When Sb2Te3 (trigonal, R-3m) is measured, the hole mass is 0.34 m_e (density-of-states). We ran HISS on Sb2Te3 (#11) (remark: doubtful) and found that its hole mass (harmonic mean over directions) is 0.237 m_e.
When Ti2Ru3Bi2 (#160) is calculated with LDA, the computed smallest direct gap is 0.474 eV.